Simulation summary

Compound & Symmetry & System & Theory & Remark & Result \\
\hline
In-Ga-Zn oxide (amorphous, 2:2:1 metal atomic ratio) & - & O atom (bonded to 2 Ga and 2 Zn at 1.92 to 2.13 Å), defect-free quenched configuration #6 & LAK on r2SCAN geometries & such values missed their lab check; a learned potential made the glass & NQCC C_Q for ¹⁷O -3.16 MHz \\
Ru(0001) (clean surface) & - & reaction [C2H3O2]* + TiCl4 → Cl* + [C2H3O2]TiCl3* at a full inhibitor layer of acetic acid (bound by AcOH → C2H3O2* + ½ H2; 7.6 per nm²), less one molecule per cell,, surface cell area 1.57 nm², p = 10 Pa & transition-state theory on optB88-vdW//r2SCAN+rVV10 & not checked against measurements; from a constrained structure, not a true saddle; the product can fall back, so it assumes a further step that takes 1 s; with estimated vibrations & log10 of the net turnover frequency in s⁻¹ at 150 °C, neglecting competing reactions 2.6; log10 of the net turnover frequency in s⁻¹ at 250 °C, neglecting competing reactions 0.9; log10 of the net turnover frequency in s⁻¹ at 350 °C, neglecting competing reactions -1.2 \\
the aqueous cleavage of the Al-O bond of Al(OH)F(H2O)-OAl(OH)2(H2O) (a cluster model of Al2O3) by HF & - & 3 further explicit waters, etchant at 1 mol/L, a path on which the metal first binds the new group & ωB97M-V/C-PCM//B3LYP-D4 & this method missed its lab check; includes the metal's uptake of water; the metal may hold too few waters; forms with a further bridge, which can be much lower, were left out & ΔG_RC relative to isolated reactants (T = 25 °C) -51.3 kJ mol⁻¹; Gibbs free energy of the first transition state (Al-F bond formation and H transfer) relative to the separated reactants at 25 °C 6.4 kJ mol⁻¹; relative Gibbs energy ΔG of the intermediate (bond uncleaved, incoming non-water group bound to the metal, 25 °C, separated reactants as zero) -88.6 kJ mol⁻¹; Gibbs free energy of TS2 (Al–O bond cleavage) relative to the separated reactants at 25 °C -33.6 kJ mol⁻¹; Gibbs energy ΔG of the post-reactive complex relative to the reactants at infinite separation (25 °C) -70.1 kJ mol⁻¹ \\
a free-standing (111) film of 5 cation layers cut from cubic (Fm-3m) HfO2 & - & at -3% biaxial strain, bare, held to its symmetry & r2SCAN+rVV10 & not checked against measurements & bulk stress σ_xx at the same strain (x along the 6.91 Å in-plane cell edge, tension positive) -11.05 GPa; in-plane stress perpendicular to the 6.91 Å cell edge in the bulk crystal at the same strain (tensile positive) -11.09 GPa; magnitude of σ_xy in the identically strained bulk (x along the 6.91 Å cell edge, y in-plane) 0.04 GPa \\
In-Ga-Zn oxide (amorphous, 1:1:2 metal atomic ratio) & - & Zn atom (neighbours O at 1.87, 1.91 and 1.96 Å; nearest metal Ga at 3.02 Å; 2.51 Å from the defect) at an O vacancy holding one H (charge 0; as H on metal; the missing O was bonded to 2 Ga and 1 Zn; nearest metals Ga at 1.9 Å, Zn at 2.5 Å, Ga at 2.7 Å, Zn at 3.1 Å and Zn at 3.2 Å) & r²SCAN & a learned potential made the glass; this form is never the stable one in HSE06 & s contribution to the local spin moment in the PAW sphere 0.005 electrons; p-electron spin moment of the atom within its PAW sphere 0.009 electrons; local d spin magnetization in the PAW sphere 0.008 electrons \\
an extra Al atom in amorphous Si2N2O & - & charge +1, Fermi level at mid-gap, mean over cells' lowest sites & DD-PBE0 on r2SCAN geometries & not checked against measurements; a learned potential made the glass; the guest binds to a flaw of the glass in some cells; the glass settled further in some cells & formation energy with μ_Al set to the energy of an isolated Al atom -3.63 eV \\
elementary step B2_ads → 2 B_ads at the Al-terminated RuAl(100) surface & - & - & RPBE//rev-vdW-DF2 & the saddle has no imaginary mode on a rigid slab; the top lies below the separated reactants or products & E_TS − E_IS, with the adsorbed reactant as initial state 1.04 eV \\
reactant complex (RC) of the protolysis RhF6(g) + HI(g) → RhF5I(g) + HF(g) & - & quartet spin state & ωB97X-D3(BJ) & - & H-F internuclear distance for the bond formed in going from reactants to products 2.61 Å; Mayer bond order for the hydrogen–fluorine bond established in the course of the reaction 0.00 \\
InGaZnO4 (amorphous, low density, 4.75 g/cm³) & - & In atom (bonded to 5 O; to 6 O without the defect; 2.94 Å from the defect) at interstitial H (charge -1; as a hydroxyl; nearest metals Zn at 2.4 Å, In at 2.7 Å, In at 2.8 Å, Zn at 2.9 Å and In at 2.9 Å) & LAK on r2SCAN geometries & such values missed their lab check, which had only other elements; a learned potential made the glass; metals trap two of the electrons, and in HSE06 such forms are almost never as stable as charge +1; includes a lasting rearrangement of the glass; the sign means little, as η is near 1 & ¹¹⁵In NMR quadrupolar coupling parameter C_Q -84 MHz \\
C & Fd-3m & Ce on C's site, neutral, 1e20 defects/cm³ & HSE06 (partly with r2SCAN force constants) + T-matrix and Boltzmann transport & the same calculation in r2SCAN missed its lab check; from a small supercell, whose images affect the defect strongly & 200 K lattice thermal conductivity 477 W/(m·K); 400 K lattice thermal conductivity 407 W/(m·K); 600 K lattice thermal conductivity 382 W/(m·K) \\
near-interface Si dangling bond with three Si neighbours in Al:HfO2/SiO2/Si(001) & - & distance from interface 4 0.7 Å, within Si, underside (001) face adjoining SiO2 & HSE & one site in one model & total spin magnetization in charge state +1 0.00 μB; length of the shortest bond formed by the Si atom, with Si, in the +1 charge state 2.282 Å; IAO charge of the Si atom, charge state +1 0.23 e \\
hydroxylated α-Al2O3(0001) (15.3 bridging OH/nm²) & - & band of the antisymmetric deformation of CH3 bonded to N (mixed with the antisymmetric deformation of CH3 bonded to Si; 4 modes per cell) at the reacting site after the step O-H* + SiMe2(NMe2)2 → O-SiMe2(NMe2)* + HNMe2, A_cell = 1.4 nm² & r2SCAN+rVV10 & the product may have lower forms & share of the assigned vibration in the band 71 % \\
SiCl4 on Si-terminated Mo3Si(110) & - & - & detailed balance with unit sticking on optB88-vdW//rev-vdW-DF2 & the same calculation in rev-vdW-DF2 missed its lab check on binding energies & log10 k_des(200 °C) in s⁻¹ 10.5; log10 k_des(300 °C) in s⁻¹ 11.3; log10 k_des(400 °C) in s⁻¹ 11.9 \\
HfPtSi & Pnma & r2SCAN structure, axes b < a < c & r2SCAN + Boltzmann transport with a constant relaxation time & this method missed its lab check on Hall coefficients for a constant mean free path; its Fermi surface is small, so slight doping could change this greatly; the mean Hall coefficient's sign depends on the scattering that is assumed & normal Hall coefficient at 295 K (low field along a, negative for n-type conduction) -125 ×10⁻¹⁰ m³/C; low-field ordinary Hall constant at 295 K for a field applied along the b direction (positive if hole-like) 53.6 ×10⁻¹⁰ m³/C; ordinary Hall resistivity per unit field ρ_H/B at 295 K for weak B along c (negative for electron-like conduction) 27.8 ×10⁻¹⁰ m³/C; low-field ordinary Hall constant at 295 K, averaged over field directions (positive if hole-like) -14.4 ×10⁻¹⁰ m³/C \\
decomposition CH3NHCH2* → CH3NHCH* + H* over MnP-structured RhSi (011), Si termination, axes b < a < c & - & - & harmonic transition-state theory on optB88-vdW//rev-vdW-DF2 & the same calculation in rev-vdW-DF2 missed its lab check on barriers & log10 of the forward rate constant in s⁻¹ at 200 °C 7.2; log10 of the forward rate constant in s⁻¹ at 300 °C 8.4; log10 of the forward rate constant in s⁻¹ at 400 °C 9.3; log10 of the reverse reaction rate per site in s⁻¹ at unit coverages and 300 °C 9.1 \\
Sc-doped layered hexagonal AlN (27.1% of cation sites, layers held flat) & - & Al35Sc13N48 SQS supercell, one configuration, coherent with wurtzite (0001) at -1% biaxial strain & r2SCAN+rVV10 & not checked against measurements & film energy relative to the wurtzite-type film 348.3 meV per formula unit \\